- gaseous Co(C13H19N2)2 (C13H19N2 has SMILES CC(C)N=c1cccccc1[N-]C(C)C), from the crystal with space group P-1, 2 formula units per primitive cell: r2SCAN on an unrelaxed geometry taken from a crystal energy gap E(S = 1/2) − E(S = 3/2) 71 kJ/mol, energy gap E(S = 5/2) − E(S = 3/2) 227 kJ/mol